1. beryllium hafnium titanium silicide Be4HfTi3Si4 (P2/m), +4.5% shear strain between [010] and [001]: WC DOS near E_F (about ±0.4 eV) 0.276 states/eV per atom
2. Ag2SiF6 (Fm-3m): PBEsol+D3 CBM effective mass 0.47 m₀
3. PbSnSbBi (R3m), on the lattice of PbSnAsBi: AM05 DOS near E_F (about ±0.2 eV) 0.269 states/eV per atom, avg. Fermi velocity v_F 6.356 10⁵ m/s
4. Li4Cd2SnGeS8 (Pm), at 2 GPa: r2SCAN volume per atom 21.1 Å³/atom
5. zirconium molybdenum ruthenium nitride ZrMoRu2N2 (P4mm): LDA DOS near E_F (about ±0.2 eV) 0.773 states/eV per atom
6. B2NAs (P3m1): r2SCAN volume per atom 9.8 Å³/atom
7. InGa3Al2N6 (P3m1): SCAN hole effective mass m_h* harmonically averaged over directions 0.616 m₀
8. PbSbAsO6 (P312), +2.4% biaxial strain in the (0001) plane, other dimensions held: PBEsol mean nearest-neighbour distance 1.990 Å, shortest center-to-vertex distance in the Sb coordination polyhedron 2.032 Å, maximum first-shell Sb–neighbour separation r_max 2.032 Å
9. strontium hafnium zirconium oxide Sr2HfZrO6 (Pmm2), at 6 GPa: PBEsol volume per atom 13.5 Å³/atom
10. vanadium titanium oxide VTiO4 (Cmmm): PET-OMat-S (machine-learned potential) lowest optical phonon frequency at Γ (imaginary shown as negative) -89.52 cm⁻¹
11. InCu3O2 (P2), +2.4% uniaxial strain along [100]: PBE strain energy per atom 0.394 meV per atom, uniaxial stress (tension positive) 0.387 GPa
12. rubidium manganese silicide Rb5MnSi2 (P63/mmc): PBE lattice constant a 6.301 Å, c 20.28 Å
13. magnesium copper oxide Mg3CuO4 (Cm): MACE-MPA-0 (machine-learned potential) formation energy per atom -2.22 eV atom⁻¹
14. Si3C5 (P-43m): PBE+D3 (remark: without LO-TO splitting) ω_max(Γ) 898 cm⁻¹
15. SnGe2N4 (P21/m), -1% biaxial strain in the (100) plane: PBEsol volume per atom 13.6 Å³/atom
16. SnSi2Ge3 (Imm2), -1.2% biaxial strain in the (001) plane: PBE volume per atom 24.0 Å³/atom